Relaxed structures from a DFT study of a Si vacancy near the interface of SiO2 on Si0.75Ge0.25(001) strained to Si

They can include metastable forms and reference structures, such as a clean host or a free molecule. Learned potentials proposed many of the starting structures, and made any amorphous part.

A periodic cell (Ge20H6O69Si112, charge +2), relaxed in r2SCAN:
207
Lattice="10.8886 0 0 0 10.8886 0 0.5327 0.1803 30.2467" pbc="T T T"
O 2.815 8.209 0.138
O 8.339 2.713 0.242
Si 1.653 7.115 0.548
Si 4.413 4.113 0.605
Si 3.94 9.333 0.579
Si 1.273 1.284 0.669
Si 7.258 1.572 0.729
Si 7.447 7.372 0.703
Si 9.136 9.103 0.684
Si 9.454 3.79 0.799
Si 2.817 5.422 1.818
Si 2.825 0.047 1.938
Si 8.314 5.53 1.936
Si 0.088 8.216 1.936
Si 5.585 8.204 1.9
Si 5.685 2.769 2.039
Si 8.305 10.846 2.066
Si 0.068 2.625 2.153
Si 4.205 6.783 3.208
Si 4.216 1.401 3.282
Si 1.51 4.084 3.281
Si 9.7 6.809 3.328
Si 1.47 9.559 3.294
Si 7.001 4.154 3.357
Si 6.857 9.549 3.358
Si 9.623 1.286 3.467
Si 2.869 8.171 4.63
Si 2.877 2.759 4.682
Ge 0.14 5.418 4.725
Ge 5.533 5.457 4.717
Si 8.297 8.185 4.678
Si 8.31 2.755 4.757
Ge 0.124 10.818 4.817
Ge 5.511 10.909 4.75
Ge 1.522 1.392 6.105
Ge 6.928 1.397 6.131
Si 4.194 4.077 6.109
Si 9.67 4.06 6.131
Ge 1.532 6.828 6.088
Ge 6.949 6.839 6.104
Si 4.162 9.501 6.091
Si 9.608 9.469 6.15
Si 5.544 2.748 7.522
Si 11.017 2.724 7.526
Si 2.862 5.437 7.515
Si 8.309 5.424 7.491
Si 11.004 8.142 7.511
Si 5.544 8.192 7.497
Si 2.852 10.868 7.5
Si 8.282 10.873 7.523
Si 4.18 1.374 8.841
Si 6.951 4.073 8.845
Si 1.488 9.507 8.836
Si 9.64 1.361 8.857
Si 1.513 4.056 8.864
Si 4.205 6.822 8.852
Si 9.655 6.771 8.854
Si 6.905 9.525 8.871
Si 8.301 2.732 10.248
Ge 5.561 5.42 10.244
Si 8.285 8.137 10.194
Si 2.858 8.189 10.238
Ge 11.002 10.857 10.248
Si 2.871 2.722 10.262
Ge 11.006 5.382 10.271
Ge 5.508 10.902 10.267
Ge 1.541 6.781 11.633
Ge 6.954 6.793 11.645
Si 9.615 9.46 11.569
Ge 1.518 1.349 11.66
Ge 6.895 1.421 11.659
Si 9.645 4.022 11.682
Si 4.22 4.055 11.655
Si 4.146 9.545 11.673
Si 8.234 10.794 12.918
Si 10.942 8.093 12.955
Si 5.57 8.211 12.98
Si 11.008 2.664 13.066
Si 5.556 2.789 13.136
Si 2.931 5.433 13.055
Si 8.307 5.402 13.063
Si 2.805 10.862 13.14
Si 9.57 1.21 14.264
Si 7.037 9.392 14.35
Si 1.511 4.084 14.353
Si 4.292 6.876 14.376
Si 9.534 6.884 14.378
Si 1.345 9.41 14.353
Si 4.222 1.361 14.466
Si 6.96 4.146 14.521
Si 8.328 2.586 15.698
Si 2.785 8.13 15.694
Si 10.536 10.425 15.665
Si 3.03 2.944 15.843
Ge 10.982 5.453 15.792
Ge 5.638 10.803 15.842
Ge 5.89 5.883 15.925
O 0.513 0.409 16.74
Si 10.047 3.565 16.922
O 2.234 2.294 17.136
Si 4.225 4.618 17.056
Si 1.77 6.553 17.108
Si 3.977 9.573 17.062
Si 7.256 1.1 17.182
Si 8.931 9.331 17.238
Si 0.694 1.854 17.446
O 2.96 5.531 17.585
Ge 7.179 7.471 17.568
H 3.075 10.576 17.69
O 8.24 10.77 17.693
O 4.953 3.908 18.313
H 9.593 3.927 18.277
O 6.787 2.013 18.447
O 1.1 7.198 18.436
O 9.901 8.843 18.467
Si 5.357 8.598 18.653
O 0.422 1.564 18.987
Si 6.275 3.411 19.102
O 7.452 4.54 19.079
O 9.644 6.292 19.236
Si 10.63 7.591 19.22
Si 8.027 6.044 19.399
O 5.854 9.93 19.482
O 4.752 7.542 19.754
Si 10.895 1.29 20.505
O 5.795 3.139 20.6
O 9.282 1.154 20.725
O 11.054 8.099 20.688
O 7.771 6.334 20.981
Si 5.584 10.435 21.008
O 0.66 10.756 20.953
O 4.612 0.825 21.082
O 0.549 2.563 21.3
O 3.2 2.988 21.256
Si 4.543 7.665 21.37
Si 4.671 2.389 21.493
Si 10.91 9.421 21.616
O 6.999 10.873 21.625
O 3.027 7.226 21.705
O 1.542 4.943 21.795
O 4.872 9.202 21.788
O 9.321 9.673 21.847
Si 8.565 0.219 21.852
Si 1.781 3.331 21.982
O 5.532 6.691 22.183
Si 7.027 6.134 22.412
Si 2.344 6.078 22.618
O 7.013 4.575 22.863
O 5.189 2.601 23.015
O 0.765 9.174 23.02
O 8.765 0.929 23.283
O 3.528 5.274 23.38
O 1.735 2.8 23.499
O 7.707 7.003 23.598
Si 6.23 3.534 23.835
O 1.421 6.745 23.754
H 2.246 3.243 24.183
Si 0.677 8.097 24.215
O 10.04 7.729 24.513
Si 8.109 1.214 24.719
O 7.232 2.571 24.655
O 5.41 4.412 24.928
Si 3.982 5.153 24.912
Si 8.588 7.232 24.933
O 7.194 10.821 25.152
O 1.339 8.704 25.543
O 2.828 4.226 25.591
O 4.072 6.607 25.59
O 8.696 5.817 25.738
O 9.334 1.447 25.753
O 7.969 8.377 25.911
O 5.449 8.864 25.966
Si 6.903 9.572 26.143
H 2.864 10.654 26.103
O 0.765 2.728 26.394
Si 4.553 7.704 26.67
Si 2.168 9.496 26.671
Si 2.048 3.59 26.848
Si 10.163 2.263 26.859
O 9.353 3.627 27.223
Si 8.955 5.2 27.205
O 3.257 8.445 27.302
O 3.101 2.623 27.604
O 5.262 4.192 27.663
O 6.955 10.198 27.652
O 1.642 4.817 27.813
O 5.405 6.882 27.798
O 1.142 10.02 27.819
O 5.39 1.481 27.947
O 10.166 6.053 27.909
O 10.355 1.233 28.113
O 7.599 5.37 28.068
Si 4.565 2.839 28.236
Si 6.017 5.478 28.323
Si 6.163 0.258 28.681
Si 0.572 5.565 28.747
Si 11.015 10.803 28.787
O 9.901 9.757 29.366
O 1.362 6.778 29.48
H 7.696 7.319 29.518
O 5.098 10.231 29.504
O 7.218 0.951 29.691
O 4.424 3.112 29.839
O 10.929 4.497 29.84
H 2.326 2.378 29.899
O 5.773 5.381 29.941
O 0.885 0.35 30.156

A periodic cell (Ge20H6O69Si112, charge +2), relaxed in r2SCAN:
207
Lattice="10.8886 0 0 0 10.8886 0 0.5327 0.1803 30.2467" pbc="T T T"
O 2.849 8.214 0.142
O 8.354 2.732 0.255
Si 4.444 4.14 0.634
Si 1.684 7.133 0.587
Si 3.971 9.339 0.602
Si 1.321 1.278 0.661
Si 7.5 7.39 0.743
Si 9.187 9.124 0.731
Si 7.278 1.587 0.755
Si 9.478 3.79 0.837
Si 2.842 5.432 1.836
Si 5.623 8.216 1.92
Si 2.864 0.059 1.952
Si 8.363 5.542 1.967
Si 0.137 8.235 1.972
Si 5.722 2.796 2.058
Si 8.33 10.866 2.087
Si 0.086 2.592 2.155
Si 4.243 6.792 3.234
Si 4.256 1.418 3.303
Si 1.538 4.07 3.288
Si 1.52 9.578 3.331
Si 7.045 4.17 3.391
Si 9.747 6.823 3.364
Si 6.897 9.557 3.39
Si 9.651 1.287 3.507
Si 2.919 8.188 4.642
Si 2.92 2.773 4.695
Ge 0.186 5.415 4.737
Ge 5.577 5.47 4.733
Si 8.349 8.2 4.706
Ge 5.55 0.037 4.766
Si 8.354 2.77 4.774
Ge 0.171 10.836 4.835
Ge 1.572 1.408 6.132
Si 4.24 4.09 6.135
Ge 1.583 6.839 6.1
Ge 6.994 6.851 6.131
Si 4.207 9.515 6.118
Ge 6.973 1.414 6.153
Si 9.712 4.072 6.158
Si 9.671 9.486 6.183
Si 0.174 2.737 7.539
Si 5.597 2.766 7.538
Si 8.357 5.438 7.509
Si 2.919 5.462 7.52
Si 0.188 8.16 7.526
Si 5.598 8.213 7.511
Si 2.902 10.888 7.519
Si 8.335 10.892 7.528
Si 4.243 1.385 8.862
Si 9.692 1.369 8.879
Si 1.566 4.079 8.862
Si 7.006 4.085 8.881
Si 4.266 6.84 8.877
Si 9.704 6.808 8.857
Si 1.565 9.518 8.883
Si 6.969 9.542 8.883
Si 2.927 2.749 10.248
Ge 11.059 5.424 10.249
Si 8.349 8.167 10.212
Si 8.353 2.731 10.269
Ge 5.629 5.459 10.26
Si 2.966 8.221 10.284
Ge 5.587 10.913 10.277
Ge 11.036 10.852 10.256
Ge 1.578 1.352 11.619
Si 4.28 4.08 11.643
Si 9.716 4.057 11.647
Ge 1.602 6.797 11.621
Si 9.649 9.479 11.632
Ge 6.969 1.399 11.704
Ge 7.028 6.838 11.682
Si 4.302 9.556 11.741
Si 11.093 2.719 12.985
Si 2.998 5.462 13.031
Si 11.016 8.117 12.975
Si 8.309 10.817 13.029
Si 5.591 2.794 13.106
Si 8.361 5.411 13.059
Si 5.749 8.256 13.122
Si 2.888 10.896 13.088
Si 9.686 1.341 14.247
Si 1.622 4.051 14.285
Si 9.797 6.681 14.334
Si 1.462 9.461 14.323
Si 4.223 1.419 14.444
Si 4.323 6.916 14.375
Si 7.005 4.116 14.489
Si 7.132 9.505 14.642
Si 10.743 10.608 15.548
Si 8.35 2.614 15.687
Ge 11.107 5.316 15.747
Si 2.825 8.147 15.695
Si 3.02 2.929 15.837
Ge 5.808 5.742 15.836
Ge 5.54 10.906 15.841
Si 8.892 9.525 16.532
O 0.535 0.362 16.891
Si 10.068 3.542 16.925
Si 1.764 6.548 17.034
Si 7.216 1.119 17.107
O 2.228 2.289 17.14
Si 4.155 4.58 17.105
Si 3.935 9.64 17.082
O 8.23 10.743 17.447
Si 0.696 1.855 17.5
O 2.954 5.573 17.647
Ge 6.74 7.032 17.713
O 9.347 8.384 17.652
H 2.997 10.589 17.734
O 0.881 7.255 18.203
O 4.955 3.881 18.326
H 9.664 3.987 18.267
O 6.746 1.902 18.456
Si 5.247 8.662 18.706
Si 10.296 7.607 18.769
O 0.422 1.685 19.059
Si 6.218 3.271 19.142
O 9.488 6.227 19.086
O 7.457 4.326 19.2
Si 7.953 5.848 19.471
O 5.851 9.919 19.555
O 4.671 7.569 19.786
O 10.564 8.451 20.097
Si 10.8 1.37 20.544
O 5.676 2.998 20.611
O 9.177 1.233 20.715
O 7.806 6.207 21.037
O 0.521 10.815 20.97
O 4.45 0.739 21.143
Si 5.526 10.434 21.08
O 3.09 2.938 21.311
O 0.425 2.609 21.402
Si 4.529 7.637 21.425
Si 10.676 9.429 21.382
Si 4.548 2.309 21.549
O 6.887 0.137 21.683
O 1.499 4.954 21.841
O 3.016 7.207 21.767
O 9.145 9.733 21.821
Si 8.47 0.314 21.869
O 4.903 9.156 21.861
Si 1.695 3.34 22.058
O 5.541 6.628 22.154
Si 7.016 6.051 22.459
O 0.602 8.816 22.614
Si 2.329 6.055 22.68
O 6.954 4.491 22.883
O 5.107 2.54 23.05
O 8.756 0.985 23.299
O 3.517 5.224 23.395
O 1.658 2.824 23.577
O 7.701 6.93 23.625
O 1.425 6.717 23.838
Si 6.164 3.462 23.869
Si 0.624 8.103 24.066
H 2.158 3.273 24.266
O 10.013 7.787 24.518
O 7.163 2.513 24.695
Si 8.107 1.205 24.757
Si 3.964 5.131 24.938
O 5.37 4.353 24.957
Si 8.587 7.215 24.957
O 1.35 8.987 25.195
O 7.238 10.772 25.152
O 4.119 6.61 25.534
O 2.789 4.248 25.626
O 8.773 5.806 25.745
O 9.328 1.485 25.775
O 7.918 8.325 25.936
O 5.415 8.9 26.004
H 2.879 10.751 26.119
Si 6.893 9.56 26.176
O 0.741 2.766 26.462
Si 2.102 9.572 26.51
Si 4.49 7.724 26.645
Si 10.136 2.289 26.914
Si 2.035 3.616 26.909
O 3.11 8.43 27.124
Si 8.947 5.224 27.244
O 9.306 3.641 27.28
O 3.103 2.649 27.642
O 1.002 10.007 27.627
O 5.245 4.224 27.673
O 6.967 10.22 27.663
O 5.291 6.913 27.819
O 1.65 4.862 27.851
O 5.402 1.502 27.958
O 7.551 5.467 28.017
O 10.154 6.06 27.969
O 10.322 1.244 28.148
Si 4.578 2.86 28.262
Si 5.974 5.529 28.33
Si 6.174 0.279 28.705
Si 11.037 10.799 28.744
Si 0.575 5.589 28.803
O 9.959 9.775 29.411
O 1.358 6.805 29.528
O 5.112 10.239 29.513
H 7.758 7.33 29.557
O 7.23 0.969 29.712
O 4.476 3.128 29.863
O 10.956 4.494 29.873
O 5.778 5.418 29.949
O 1.073 0.337 30.006
H 2.383 2.464 29.987

A periodic cell (Ge20H6O69Si112, charge -1, net moment 1 μB), relaxed in r2SCAN:
207
Lattice="10.8886 0 0 0 10.8886 0 0.5327 0.1803 30.2467" pbc="T T T"
O 2.836 8.22 0.145
O 8.338 2.736 0.254
Si 1.678 7.131 0.61
Si 3.96 9.341 0.624
Si 1.313 1.298 0.701
Si 4.437 4.136 0.653
Si 7.267 1.589 0.777
Si 7.487 7.405 0.766
Si 9.181 9.132 0.757
Si 9.456 3.796 0.857
Si 2.832 5.432 1.846
Si 5.605 8.224 1.94
Si 2.852 0.061 1.971
Si 8.345 5.549 1.982
Si 0.127 8.232 1.986
Si 5.709 2.794 2.073
Si 8.313 10.872 2.103
Si 0.059 2.604 2.179
Si 4.238 1.423 3.331
Si 1.52 4.079 3.312
Si 4.226 6.795 3.261
Si 7.024 4.177 3.413
Si 9.728 6.829 3.387
Si 1.501 9.581 3.357
Si 6.875 9.569 3.412
Si 9.628 1.292 3.538
Si 2.897 2.779 4.713
Si 2.896 8.191 4.662
Si 8.322 8.21 4.719
Ge 5.532 0.042 4.794
Si 8.331 2.779 4.793
Ge 0.167 5.423 4.762
Ge 5.554 5.471 4.754
Ge 0.148 10.839 4.855
Ge 1.56 6.848 6.135
Si 4.179 9.521 6.146
Ge 1.541 1.421 6.157
Ge 6.949 1.432 6.186
Si 4.211 4.095 6.163
Si 9.685 4.081 6.187
Ge 6.969 6.864 6.151
Si 9.637 9.492 6.207
Si 2.893 5.464 7.55
Si 8.327 5.452 7.527
Si 0.137 8.155 7.549
Si 5.574 8.22 7.534
Si 2.86 10.891 7.533
Si 0.151 2.752 7.565
Si 5.563 2.775 7.564
Si 8.321 10.915 7.551
Si 4.191 1.395 8.88
Si 9.67 1.395 8.926
Si 1.526 4.099 8.908
Si 6.977 4.104 8.902
Si 4.237 6.847 8.908
Si 9.67 6.795 8.912
Si 1.503 9.524 8.893
Si 6.95 9.563 8.896
Si 8.322 8.193 10.233
Si 2.875 2.752 10.278
Si 8.336 2.78 10.298
Ge 11.022 5.412 10.323
Ge 5.61 5.466 10.293
Si 2.888 8.214 10.276
Ge 5.545 10.929 10.263
Ge 11.008 10.858 10.299
Ge 1.532 1.365 11.69
Ge 6.929 1.433 11.673
Si 4.224 4.098 11.662
Ge 1.532 6.849 11.696
Ge 6.991 6.88 11.708
Si 9.611 9.498 11.68
Si 4.223 9.553 11.683
Si 9.67 4.066 11.772
Si 8.168 10.8 12.995
Si 11.005 2.63 13.115
Si 5.577 2.826 13.091
Si 2.933 5.462 13.054
Si 8.391 5.547 13.119
Si 10.989 8.183 13.075
Si 5.614 8.277 13.072
Si 2.907 10.899 13.098
Si 9.485 1.237 14.342
Si 1.586 4.019 14.324
Si 4.294 1.376 14.448
Si 6.939 4.273 14.41
Si 4.257 6.921 14.396
Si 1.504 9.502 14.363
Si 9.732 6.87 14.584
Si 7.07 9.386 14.55
Si 8.235 2.773 15.594
Si 3.001 2.805 15.769
Ge 11.131 5.318 15.767
Si 2.784 8.155 15.782
Ge 5.624 10.853 15.842
Ge 5.781 5.794 15.869
Si 9.67 10.635 16.226
Si 8.938 8.355 16.28
O 11.099 0.175 16.928
O 2.12 1.993 16.919
Si 10.039 3.506 16.86
Si 4.21 4.448 16.988
Si 7.235 1.261 17.057
Si 1.834 6.436 17.123
Si 4.02 9.6 17.119
O 8.521 0.274 17.333
Si 0.589 1.7 17.381
Ge 7.093 7.253 17.503
O 3.04 5.432 17.578
O 9.968 8.194 17.675
H 3.108 10.523 17.85
H 9.63 3.88 18.227
O 4.966 3.793 18.269
O 6.797 1.92 18.491
O 1.179 6.882 18.545
Si 5.427 8.559 18.632
Si 10.577 7.381 18.924
O 0.478 1.688 18.991
Si 6.258 3.316 19.101
O 7.452 4.408 19.146
O 9.61 6.11 19.257
Si 7.989 5.933 19.383
O 5.985 9.852 19.517
O 4.799 7.526 19.77
O 10.787 8.264 20.264
Si 10.86 1.341 20.46
O 5.73 3.089 20.599
O 9.241 1.213 20.695
O 0.583 10.781 20.882
O 4.563 0.765 21.03
O 7.739 6.273 20.975
Si 5.6 10.416 20.988
O 3.146 2.916 21.3
O 0.492 2.558 21.359
Si 4.572 7.655 21.37
Si 10.78 9.405 21.385
Si 4.627 2.32 21.482
O 3.052 7.209 21.713
O 6.949 10.982 21.665
Si 8.533 0.272 21.821
O 1.544 4.933 21.801
O 4.898 9.191 21.8
O 9.226 9.701 21.76
Si 1.74 3.317 22.011
O 5.538 6.693 22.234
Si 7.026 6.097 22.41
Si 2.362 6.06 22.617
O 0.672 8.975 22.728
O 6.97 4.537 22.87
O 5.164 2.523 23.005
O 8.801 0.92 23.277
O 3.529 5.235 23.382
O 1.681 2.834 23.547
O 7.755 6.945 23.593
Si 6.197 3.472 23.819
O 1.438 6.729 23.762
Si 0.669 8.112 24.082
H 2.17 3.308 24.226
O 10.059 7.771 24.531
O 7.222 2.529 24.633
Si 8.138 1.202 24.712
O 5.374 4.32 24.932
Si 3.986 5.129 24.915
Si 8.613 7.223 24.933
O 7.244 10.799 25.161
O 1.395 8.903 25.28
O 4.152 6.599 25.538
O 2.799 4.272 25.625
O 9.357 1.484 25.739
O 8.764 5.819 25.745
O 7.952 8.35 25.908
O 5.444 8.89 26
Si 6.915 9.571 26.17
H 2.902 10.715 26.16
O 0.767 2.762 26.446
Si 2.139 9.533 26.571
Si 4.536 7.706 26.652
Si 10.161 2.279 26.886
Si 2.056 3.619 26.902
O 9.333 3.635 27.246
Si 8.97 5.22 27.233
O 3.171 8.408 27.176
O 3.129 2.648 27.62
O 5.283 4.206 27.67
O 1.039 9.981 27.68
O 6.974 10.215 27.666
O 5.351 6.894 27.81
O 1.661 4.84 27.871
O 10.185 6.053 27.943
O 5.406 1.486 27.963
O 7.588 5.436 28.038
O 10.341 1.224 28.11
Si 4.595 2.854 28.266
Si 6.01 5.505 28.345
Si 6.18 0.267 28.721
Si 0.583 5.578 28.817
Si 11.047 10.798 28.766
O 9.96 9.787 29.427
O 1.363 6.796 29.534
O 5.116 10.227 29.521
H 7.745 7.352 29.576
O 7.232 0.969 29.717
O 4.475 3.133 29.857
O 10.928 4.493 29.873
O 1.068 0.372 30.015
H 2.38 2.483 30.026
O 5.787 5.402 29.953

A periodic cell (Ge20H6O69Si112, charge -1, net moment 1 μB), relaxed in r2SCAN:
207
Lattice="10.8886 0 0 0 10.8886 0 0.5327 0.1803 30.2467" pbc="T T T"
O 2.856 8.215 0.167
O 8.357 2.735 0.268
Si 1.699 7.124 0.634
Si 1.327 1.295 0.727
Si 4.451 4.158 0.654
Si 3.973 9.335 0.669
Si 7.282 1.591 0.792
Si 7.507 7.408 0.811
Si 9.196 9.141 0.789
Si 9.473 3.793 0.883
Si 2.859 5.44 1.883
Si 2.859 0.054 2.008
Si 8.369 5.546 2.02
Si 0.143 8.231 2.009
Si 5.621 8.227 1.986
Si 5.722 2.807 2.081
Si 8.328 10.88 2.137
Si 0.073 2.601 2.208
Si 1.544 4.076 3.34
Si 4.244 6.803 3.31
Si 4.252 1.436 3.351
Si 7.04 4.175 3.447
Si 9.75 6.836 3.421
Si 1.514 9.573 3.4
Si 6.895 9.575 3.453
Si 9.643 1.303 3.581
Si 2.921 2.784 4.743
Si 2.915 8.195 4.71
Si 8.35 8.219 4.748
Ge 5.542 0.053 4.825
Si 8.344 2.787 4.838
Ge 0.184 5.422 4.792
Ge 5.573 5.47 4.799
Ge 0.164 10.843 4.9
Ge 1.583 1.42 6.205
Ge 6.96 1.437 6.235
Si 4.226 4.094 6.211
Si 9.705 4.088 6.233
Ge 1.576 6.847 6.183
Ge 7.004 6.873 6.19
Si 4.201 9.528 6.194
Si 9.642 9.504 6.257
Si 0.168 2.743 7.595
Si 5.578 2.78 7.621
Si 2.911 5.457 7.601
Si 8.357 5.465 7.58
Si 0.151 8.173 7.584
Si 5.607 8.232 7.569
Si 2.908 10.898 7.603
Si 8.314 10.911 7.614
Si 6.995 4.118 8.95
Si 4.275 6.861 8.931
Si 1.519 9.538 8.934
Si 4.251 1.393 8.98
Si 9.671 1.409 8.959
Si 1.546 4.07 8.95
Si 9.686 6.836 8.962
Si 6.944 9.565 8.991
Si 2.895 2.73 10.345
Si 8.353 2.797 10.342
Ge 11.042 5.421 10.321
Ge 5.624 5.482 10.343
Si 2.94 8.238 10.283
Si 8.333 8.211 10.321
Ge 10.991 10.86 10.336
Ge 5.58 10.932 10.441
Ge 1.633 6.81 11.643
Ge 1.509 1.347 11.745
Si 4.264 4.082 11.705
Ge 7.058 1.446 11.833
Si 9.663 4.135 11.782
Ge 7.003 6.889 11.799
Si 9.654 9.485 11.777
Si 4.139 9.574 11.819
Si 11.07 8.06 12.993
Si 11.034 2.752 13.076
Si 2.989 5.463 13.082
Si 5.579 8.276 13.136
Si 5.581 2.81 13.157
Si 8.379 5.523 13.221
Si 8.404 10.886 13.231
Si 2.698 10.818 13.272
Si 1.599 4.075 14.348
Si 4.117 1.431 14.405
Si 6.95 4.208 14.527
Si 4.281 6.891 14.47
Si 6.82 9.703 14.534
Si 9.736 1.459 14.553
Si 9.866 6.838 14.569
Si 1.24 9.286 14.64
O 10.706 0.874 15.807
Si 2.915 2.812 15.788
Si 8.248 2.753 15.797
Ge 0.294 5.331 15.834
Ge 5.35 0.156 15.91
Ge 5.783 5.761 15.933
Si 2.786 8.027 15.871
Si 10.21 8.676 16.099
Si 8.033 9.245 16.462
O 1.976 1.979 16.894
Si 9.979 3.696 17.034
Si 4.246 4.344 17.029
Si 7.145 1.15 17.148
Si 0.363 1.781 17.084
Si 3.866 9.621 17.158
Si 1.917 6.313 17.28
O 7.981 10.639 17.396
Ge 6.949 7.337 17.574
O 3.101 5.285 17.721
O 10.586 8.365 17.698
H 2.864 10.467 17.869
O 5.067 3.618 18.232
H 9.745 4.045 18.445
O 10.965 1.04 18.517
O 6.984 1.903 18.6
O 1.282 6.654 18.749
Si 5.264 8.587 18.681
Si 10.778 7.425 19.005
Si 6.375 3.315 19.119
O 7.466 4.521 19.109
O 9.566 6.356 19.189
Si 7.971 6.061 19.383
O 5.895 9.865 19.526
O 4.648 7.576 19.828
Si 10.866 1.246 20.121
O 10.954 8.277 20.359
O 0.721 2.623 20.536
O 5.854 3.119 20.624
O 9.319 1.261 20.674
O 0.676 10.834 20.815
O 7.727 6.334 20.984
Si 5.617 10.438 21.013
O 4.607 0.809 21.057
O 3.25 3.022 21.164
Si 4.522 7.701 21.437
Si 10.899 9.483 21.419
Si 4.689 2.376 21.455
Si 1.72 3.343 21.589
O 1.545 4.975 21.565
O 7.02 10.97 21.596
O 9.335 9.772 21.749
Si 8.594 0.322 21.797
O 3.001 7.291 21.8
O 4.928 9.224 21.859
O 5.496 6.688 22.232
Si 6.999 6.129 22.419
Si 2.266 6.054 22.54
O 0.763 9.109 22.793
O 6.975 4.566 22.868
O 5.144 2.578 22.998
O 1.341 2.732 23.041
O 8.767 0.986 23.258
O 3.393 5.214 23.34
O 1.232 6.673 23.618
O 7.701 6.976 23.612
H 1.756 3.09 23.831
Si 6.175 3.521 23.823
Si 0.634 8.114 24.058
O 9.986 7.892 24.443
O 7.178 2.561 24.644
Si 8.097 1.228 24.705
O 5.321 4.396 24.884
Si 3.889 5.134 24.868
Si 8.594 7.272 24.93
O 7.208 10.813 25.136
O 1.394 8.737 25.328
O 4.034 6.613 25.496
O 2.741 4.231 25.568
O 9.313 1.497 25.736
O 8.826 5.878 25.739
O 7.932 8.378 25.921
O 5.422 8.873 25.953
H 2.827 10.668 26.077
Si 6.875 9.588 26.158
O 0.759 2.719 26.391
Si 4.507 7.693 26.614
Si 2.111 9.488 26.574
Si 10.148 2.279 26.874
Si 2.031 3.599 26.869
O 9.362 3.663 27.219
Si 8.991 5.249 27.227
O 3.184 8.422 27.205
O 3.113 2.656 27.612
O 5.291 4.181 27.649
O 5.342 6.86 27.737
O 1.016 9.972 27.669
O 6.927 10.23 27.651
O 1.612 4.819 27.83
O 5.373 1.478 27.997
O 7.585 5.441 27.993
O 10.182 6.073 27.982
O 10.333 1.225 28.096
Si 4.575 2.857 28.274
Si 6.008 5.492 28.312
Si 6.171 0.272 28.748
Si 0.59 5.569 28.831
Si 11.049 10.807 28.77
O 1.411 6.764 29.545
O 9.97 9.808 29.456
H 7.754 7.341 29.623
O 5.136 10.223 29.568
O 7.246 0.978 29.719
O 4.46 3.165 29.858
O 10.941 4.486 29.89
O 5.786 5.412 29.921
O 1.098 0.4 29.988
H 2.408 2.498 30.081
